DFT-r2SCAN run on NaInSnF6 [P42nm], 119Sn Mössbauer spectrum finished: isomer shift (IS) at the Sn site relative to CaSnO3 or SnO2 = 4.30 mm/s, Mössbauer quadrupole splitting of tin = -0.51 mm/s, electric field gradient Vzz at Sn = 5.53 ×10²¹ V/m², electric field gradient asymmetry η at the tin nucleus = 0.89
DFT-r2SCAN run on BaGa3Sn [I4mm], 119Sn nuclear gamma resonance (NGR) spectrum finished: isomer shift (IS) at the Sn site relative to CaSnO3 or SnO2 = 1.92 mm/s, Mössbauer quadrupole splitting of tin = 0.04 mm/s, electric field gradient Vzz at Sn = -0.47 ×10²¹ V/m², electric field gradient asymmetry η at the tin nucleus = 0.00
r²SCAN+rVV10 run on Br6CdRb2Sn [R-3], 119Sn nuclear gamma resonance (NGR) spectrum finished: isomer shift (IS) at the Sn site relative to CaSnO3 or SnO2 = 4.15 mm/s, Mössbauer quadrupole splitting of tin = -0.12 mm/s, electric field gradient Vzz at Sn = 1.44 ×10²¹ V/m², electric field gradient asymmetry η at the tin nucleus = 0.00
DFT-r2SCAN run on CaO6Sn2Sr [Pmn21], 119Sn nuclear gamma resonance (NGR) spectrum finished: isomer shift (IS) at the Sn site relative to CaSnO3 or SnO2 = 0.07 mm/s, Mössbauer quadrupole splitting of tin = -0.12 mm/s, electric field gradient Vzz at Sn = 1.26 ×10²¹ V/m², electric field gradient asymmetry η at the tin nucleus = 0.84
DFT-r2SCAN run on Pd9AuSn2 [P4/mmm], 119Sn Mössbauer spectrum finished: isomer shift (IS) at the Sn site relative to CaSnO3 or SnO2 = 1.57 mm/s, Mössbauer quadrupole splitting of tin = 0.16 mm/s, electric field gradient Vzz at Sn = -1.91 ×10²¹ V/m², electric field gradient asymmetry η at the tin nucleus = 0.00
r²SCAN+rVV10 run on Sr2SnSe3 [Immm], 119Sn Mössbauer spectrum finished: isomer shift (IS) at the Sn site relative to CaSnO3 or SnO2 = 3.92 mm/s, Mössbauer quadrupole splitting of tin = 0.18 mm/s, electric field gradient Vzz at Sn = -2.10 ×10²¹ V/m², electric field gradient asymmetry η at the tin nucleus = 0.26
r²SCAN+rVV10 run on CsSn2VBr8 [P-1], 119Sn Mössbauer spectrum finished: isomer shift (IS) at the Sn site relative to CaSnO3 or SnO2 = 3.96 mm/s, Mössbauer quadrupole splitting of tin = 0.58 mm/s, electric field gradient Vzz at Sn = -6.94 ×10²¹ V/m², electric field gradient asymmetry η at the tin nucleus = 0.15
DFT-r2SCAN run on Ag7Au3Sn [P3m1], 119Sn nuclear gamma resonance (NGR) spectrum finished: isomer shift (IS) at the Sn site relative to CaSnO3 or SnO2 = 1.90 mm/s, Mössbauer quadrupole splitting of tin = -0.32 mm/s, electric field gradient Vzz at Sn = 3.89 ×10²¹ V/m², electric field gradient asymmetry η at the tin nucleus = 0.00
DFT-r2SCAN run on MgAg6Sn [P4/mmm], 119Sn Mössbauer spectrum finished: isomer shift (IS) at the Sn site relative to CaSnO3 or SnO2 = 1.96 mm/s, Mössbauer quadrupole splitting of tin = 0.10 mm/s, electric field gradient Vzz at Sn = -1.19 ×10²¹ V/m², electric field gradient asymmetry η at the tin nucleus = 0.00
r²SCAN+rVV10 run on Br4Cs2Hg2Sn [I4/mmm], 119Sn nuclear gamma resonance (NGR) spectrum finished: isomer shift (IS) at the Sn site relative to CaSnO3 or SnO2 = 3.44 mm/s, Mössbauer quadrupole splitting of tin = 1.59 mm/s, electric field gradient Vzz at Sn = -19.1 ×10²¹ V/m², electric field gradient asymmetry η at the tin nucleus = 0.00
DFT-r2SCAN run on Y2ZnSn [P21/m], 119Sn Mössbauer spectrum finished: isomer shift (IS) at the Sn site relative to CaSnO3 or SnO2 = 1.76 mm/s, Mössbauer quadrupole splitting of tin = -0.28 mm/s, electric field gradient Vzz at Sn = 3.04 ×10²¹ V/m², electric field gradient asymmetry η at the tin nucleus = 0.85
r²SCAN+rVV10 run on Ge3SnTe4 [R3m], 119Sn nuclear gamma resonance (NGR) spectrum finished: isomer shift (IS) at the Sn site relative to CaSnO3 or SnO2 = 3.34 mm/s, Mössbauer quadrupole splitting of tin = 0.10 mm/s, electric field gradient Vzz at Sn = -1.20 ×10²¹ V/m², electric field gradient asymmetry η at the tin nucleus = 0.00